Calculated properties

## CGeV₃ (space group Cmcm)
PBEsol results
shear modulus: 107 GPa
Young modulus: 276 GPa

## hexagonal In₂S₄Zn (space group P6₃mc)
r2SCAN+rVV10 results
shear modulus: 21 GPa
Young modulus: 55 GPa